| Crystal | Symmetry | Case | Theory | Remark | Result |
|---|---|---|---|---|---|
| tetragonal CSc5Se4 | #87 | neutral scandium-site vacancy (6-fold site), 30-atom supercell, elemental reference states | GGA-PBEsol | - | formation energy 2.32 eV |
| ZrMo2O8 | C2/m | Ta substituting for Mo, 1 in 8 | r2SCAN+rVV10 | - | total spin magnetic moment of the cell 1 Bohr magnetons; maximum spin magnetic moment on a single atom 0.782 Bohr magnetons |
| TiFe2Rh | F-43m | (110) surface, 6.2 Å film | vdW-DF | doubtful: it includes the strain energy of another functional's geometry | surface energy γ 2.06 J m⁻² |
| SrGe2 | Pnma | La substituting for Sr (9-fold site), 1 in 8 | TM | doubtful: it includes the strain energy of another functional's geometry | substitution energy -0.22 eV |
| monoclinic Nb-V compound Nb5V | #12 | substitutional hafnium impurity at the niobium site (site 3 of 3), on 1 of 20 sublattice sites | GGA-PBEsol | - | average DOS within approximately ±0.4 eV of the Fermi level 1.433 states/eV per atom |
| hexagonal FeAl6Ge2 (iron aluminum germanide) | #189 | - | r2SCAN meta-GGA | - | lattice parameter a 6.709 angstrom; unit cell dimension c 3.646 angstrom; ρ 4.241 g/cm3; ⟨dNN⟩ 2.474 angstrom; closest atom–atom distance 2.437 angstrom |
| monoclinic ZrVO4 (zirconium vanadium oxide) | #13 | - | r2SCAN meta-GGA | - | lattice parameter a 4.860 angstrom; b 5.154 angstrom; unit cell dimension c 5.020 angstrom |
| Re2SSeTe2 | P-1 | sheet, 1 layer | HISS | - | theoretical E_gap 1.78 eV |
| cubic molybdenum(IV) oxide(111) | #225 | 8.5 Å thick film | r2SCAN+D3(BJ)-ATM | - | surface energy γ 1.43 J m⁻² |
| tetragonal Ca-Au-Ga-Sn compound Ca2Au4Ga3Sn | #115 | neutral calcium-site vacancy, 30-atom supercell | r2SCAN meta-GGA | - | average DOS within approximately ±0.4 eV of the Fermi level 0.377 states/eV per atom |
| triclinic Cs2Li2TiO4 (cesium lithium titanium oxide) | #2 | substitutional arsenic impurity at the oxygen site (site 2 of 4), on 1 of 16 sublattice sites | MS0 | - | total spin magnetic moment of the cell 0.999 Bohr magnetons; maximum spin magnetic moment on a single atom 0.354 Bohr magnetons |
| 3R-CuLaO2 | - | - | TASK | - | median optical transition energy 8.238 eV |
| wolframite-type scandium orthoniobate | - | substitutional gold impurity at the scandium site, on 1 of 4 sublattice sites | GGA-PBEsol | doubtful: the cell isn't fully relaxed | total spin magnetic moment of the cell 1.999 Bohr magnetons; maximum spin magnetic moment on a single atom 0.835 Bohr magnetons |
| triclinic YZr4O9 (yttrium zirconium oxide) | #1 | neutral oxygen-site vacancy (site 9 of 9), 28-atom supercell | MVS | - | average DOS within approximately ±0.4 eV of the Fermi level 0.118 states/eV per atom |
| Sc2NiAl | P4/mmm | (110) surface, 11.3 Å film | r2SCAN meta-GGA | - | average DOS within approximately ±0.2 eV of the Fermi level 0.757 states/eV per atom |
| cubic Co2FeSi (cobalt iron silicide) | #225 | substitutional ruthenium impurity at the cobalt site, on 1 of 16 sublattice sites | OFR2 | doubtful | total spin magnetic moment of the cell 44.25 Bohr magnetons |
| triclinic Ba-Mg-Ga compound BaMg3Ga2 | #2 | neutral magnesium-site vacancy (next to 4 Ga and 5 Mg), 36-atom supercell | r2SCAN meta-GGA | - | average DOS within approximately ±0.4 eV of the Fermi level 0.489 states/eV per atom |
| Nb4ZnSnC2 | P-6m2 | (11-20) surface, 7.9 Å film | r2SCAN+D3(BJ) | - | WF 3.73 eV |
| orthorhombic CdZnO2 (cadmium zinc oxide) | #65 | neutral oxygen-site vacancy (next to 2 Zn), 32-atom supercell, elemental reference states | GAM | doubtful: it includes the strain energy of another functional's geometry | formation energy 2.64 eV |
| orthorhombic Sc-Ni-Cu compound Sc3NiCu2(010) | #65 | 13.4 Å thick film | DFT-LDA | doubtful: it includes the strain energy of another functional's geometry | surface energy γ 1.49 J m⁻² |
| orthorhombic AgPSe(100) | #62 | 6.1 Å thick film | GGA-PBEsol | - | average DOS within approximately ±0.2 eV of the Fermi level 0.130 states/eV per atom |
| Sr2Rh2GeSi | P4mm | K substituting for Sr (next to 4 Rh and 4 Si), 1 in 8 | GGA-PBEsol | - | lattice parameter a 4.098 angstrom; unit cell dimension c 8.551 angstrom; avg. dopant–NN distance (8 neighbors) 3.433 angstrom; volumetric strain based on volume per atom 1.449 % |
| Sc3ZnN2 | P63/mmc | Mg substituting for Zn, 1 in 8 | r2SCAN meta-GGA | - | substitution energy 0.46 eV |
| tetragonal Cu-Zn-Al compound Cu5Zn2Al(100) | #139 | 3.7 Å thick film | HSE12s | doubtful | average DOS within approximately ±0.2 eV of the Fermi level 0.227 states/eV per atom |
| monoclinic Ag2GeHgSSe3 | #8 | substitutional bismuth impurity at the germanium site, on 1 of 4 sublattice sites | HSE06 hybrid DFT | doubtful: it includes the strain energy of another functional's geometry | substitution energy 1.34 eV |
| tetragonal Zr-Ni-Al compound Zr2NiAl8 | #123 | neutral native zirconium interstitial, 44-atom supercell | HSE06 hybrid DFT | - | average DOS within approximately ±0.4 eV of the Fermi level 0.309 states/eV per atom |
| orthorhombic MoNbSe3Te | #31 | two-dimensional structure, 3 monolayers | r2SCAN+rVV10 | - | average DOS within approximately ±0.2 eV of the Fermi level 0.732 states/eV per atom |
| Mg4SnGeO8 | F-43m | - | GGA-PBEsol | - | static k value 9.4 |
| AuCu2Zn | Pmm2 | In substituting for Zn, 1 in 8 | vdW-DF2 | doubtful: it includes the strain energy of another functional's geometry | substitution energy 0.55 eV |
| trigonal La-Pd-Al compound La2PdAl6(10-10) | #164 | 10.5 Å thick film | r2SCAN meta-GGA | - | ⟨dNN⟩ 2.706 angstrom; slab thickness between the outermost nuclei 8.841 angstrom; closest atom–atom distance 2.525 angstrom |
| orthorhombic Sc2WBiO8 (scandium tungsten bismuth oxide) | #65 | substitutional nitrogen impurity at the oxygen site (next to 2 Sc and 1 W), on 1 of 16 sublattice sites | GGA-PBEsol | - | average DOS within approximately ±0.4 eV of the Fermi level 0.182 states/eV per atom |
| trigonal BaCaCu2Si2 (barium calcium copper silicide) | #164 | - | optB86b-vdW | - | average DOS within approximately ±0.4 eV of the Fermi level 0.605 states/eV per atom |